DFT results

rock-salt InN (space group Fm-3m), neutral Co interstitial, 32-atom host supercell by B3LYP (remark: doubtful: the moment doesn't fit the electron count, so bands are partly filled on this k-mesh) => net spin magnetic moment per cell 1.25 Bohr magnetons, max. atomic spin moment ms 1.274 Bohr magnetons